Calculated properties

compound, space group, case, theory, remark, result
MoP, P-6m2, "Bi migration by the vacancy mechanism, on P's site, paired with a vacancy of P, rich limits set by the pure elements or spontaneous vacancies, ignoring other compounds", PBEsol on r2SCAN geometries, the same calculation in r2SCAN missed its lab check; diffusion in real samples may be far faster, activation energy of diffusion with equilibrium vacancies (Mo-rich) 4.08 eV; activation energy of diffusion with equilibrium vacancies (P-rich) 5.60 eV
"Si(100)-(2×1), with one H on each dimer atom, after 6.8 exchanges per nm² of H for Cl", -, "one impact of a neutral 25 eV Ar atom, incident along the normal, on a line that passes 1.95 Å from Cl 1.9 Å above the top and 1.23 Å from Si 2.5 Å below the top, slab at 0 K, at the moment of the greatest force on the projectile", r2SCAN+rVV10 on r2SCAN geometries, "not checked against measurements; one trajectory, not a mean", potential energy (relative to the slab at rest and the projectile far away) 13.83 eV
vitreous Nb2O5, -, "reaction Nb-O + HBr → Nb-Br + H-O of one molecule with one Nb-O bond, single 3.39 Å bond picked for low TS energy, attacked Nb 5-fold coordinated by O, leaving O 2-fold coordinated by Nb with its other bonds at 113° and 134° to this one", PBE0-D3(BJ) on r2SCAN+rVV10 geometries, a learned potential made the glass; the molecule falls apart with no barrier; the attacked bond doesn't fully break, calculated gap of the cell at Γ (in the product) 3.98 eV
a-In-Zn-O (cation ratio In:Zn = 1:2), -, "Zn atom (neighbours O at 1.88, 1.96 and 2.02 Å; H at 1.68 Å; nearest metal Zn at 2.72 Å; 1.68 Å from the defect) at an O vacancy holding two H (charge +2; as one H on metal and a hydroxyl; the missing O was bonded to 1 In and 3 Zn; nearest metals Zn at 1.7 Å, In at 1.9 Å, Zn at 2.2 Å, Zn at 2.7 Å and In at 3.3 Å)", r2SCAN meta-GGA, "not checked against measurements; a learned potential made the glass; without the cell's charged background, about 0.2 eV higher per unit of positive charge; with the core hole its sign may differ", initial-state Zn 1s binding-energy shift (relative to its element's mean in the defect-free film) 1.08 eV; initial-state Zn 1s binding-energy shift (relative to the same atom without the defect) 0.94 eV
Gd-doped antipolar orthorhombic Pbca HfO2 with 6.25% Gd on the cation sites and 1.56% charge-compensating O vacancies on the O sites, -, "in-plane lattice fixed to the polar phase's (001) plane at -2% biaxial strain, most stable orientation of this phase, one Hf30Gd2O63 special quasirandom structure", r2SCAN+rVV10, -, volume per cation site 33.36 Å³; mean in-plane stress (positive if tensile) -0.4 GPa
hafnium zirconate (HfZrO4), Pc, "H–Mg defect pair (H_i–Mg_Hf), spin magnetic moments of 1 and 0 μB in charge states +2 and +1, respectively, metastable in charge state +1", DD-r2SCAN + one-dimensional multiphonon theory with HSE06 coupling, "the host also self-traps holes; from an extrapolated curve; such values missed their lab check badly, and real capture can be far faster", direct multiphonon capture cross-section at 300 K (hole capture at charge +1) 1.2e-16 cm²
Ga-P bond breaking by HF(aq) in GaP modeled as a Ga(OH)2(H2O)-PH2 cluster, -, "1 further explicit water, etchant at 1 M, pathway in which the metal is attacked first by the new group", DLPNO-CCSD(T)/CBS//B3LYP-D4 plus ωB97M-V/SMD solvation, this method missed its lab check; includes the metal's uptake of water; the metal may hold too few waters, "Gibbs energy of the second intermediate relative to the separated reactants (with the bond whole and a new group other than water on the metal, 25 °C) -0.4 kJ/mol; Gibbs energy of the product complex relative to the separated reactants (25 °C) -12.5 kJ/mol"
gas-phase reaction Ni(CH2CHCH2)2 + HBr → Ni(CH2CHCH2)Br + CH3CHCH2, -, -, PBE0-D3(BJ)//ωB97X-D3(BJ), the same calculation in ωB97M-V missed its lab check on transition metals' reaction enthalpies, reaction enthalpy at 298 K -36.2 kJ/mol